Computed values

formula & system & theory & remark & minimum energy thermochemically required for the reaction at 0 K [eV] \\
\hline
the gas-phase ion-pair formation e⁻ + TiCl3(SMe) → TiCl2(SMe)⁺ (rearranged) + Cl⁻ + e⁻ & - & PBE0-D3(BJ)//ωB97X-D3(BJ) & not checked against measurements & 8.61 \\
gas-phase dissociative electron attachment e⁻ + nBuNH2 → nBu⁻ + NH2 & parent molecule: butylamine & PBE0-D3(BJ)//ωB97X-D3(BJ) & not checked against measurements & 3.67 \\
gas-phase dissociative electron attachment e⁻ + Mo(NtBu)2(NMe2)2 → Mo(NtBu)2(NMe2)⁻ + NMe2 & - & ωB97M-V//ωB97X-D3(BJ) & not checked against measurements & 1.86 \\
the gas-phase ion-pair formation e⁻ + SnMeI3 → SnMeI2⁺ + I⁻ + e⁻ & - & r²SCAN-D4//ωB97X-D3(BJ) & not checked against measurements & 6.77 \\
the gas-phase ion-pair formation e⁻ + WCl6 → WCl5⁺ + Cl⁻ + e⁻ & - & ωB97M-V//ωB97X-D3(BJ) & not checked against measurements & 7.10 \\
the gas-phase dissociative electron attachment e⁻ + MnOBr → MnBr⁻ + O & - & ωB97M-V//ωB97X-D3(BJ) & not checked against measurements; spin-contaminated & 2.42 \\
gas-phase dissociative electron attachment e⁻ + Mn(MeCp)(CO)3 → Mn(CO)3 + MeCp⁻ & - & ωB97M-V//ωB97X-D3(BJ) & not checked against measurements; the double hybrid and the other functionals disagree & 3.04 \\
the gas-phase dissociative electron attachment e⁻ + SnOI2 → SnOI⁻ + I & - & r²SCAN-D4//ωB97X-D3(BJ) & not checked against measurements & -1.41 \\
dissociative ionization of gas-phase LaOBr by electron impact to give LaO⁺ + Br + 2e⁻ & - & B2GP-PLYP-D3(BJ)//ωB97X-D3(BJ) & not checked against measurements & 9.66 \\
gas-phase dissociative electron attachment e⁻ + AlCl(OMe) → AlCl + OCH3⁻ & - & CCSD(T)//ωB97X-D3(BJ) & not checked against measurements & 1.30 \\
C$_2$H$_5$⁺ + CF$_3$ + 2e⁻ fragmentation channel of gas-phase CF$_3$CH$_2$CH$_3$ under electron impact & parent molecule: 1,1,1-trifluoropropane & PBE0-D3(BJ)//ωB97X-D3(BJ) & - & 12.28 \\
electron-induced heterolytic cleavage AsCl$_2$ → AsCl⁺ + Cl⁻ in the gas phase & - & PBE0-D3(BJ)//ωB97X-D3(BJ) & not checked against measurements & 8.68 \\